Computed values

Task: estimate the r2SCAN result for YAu2 [I4/mmm].
Answer: net magnetization 0.0 μB/atom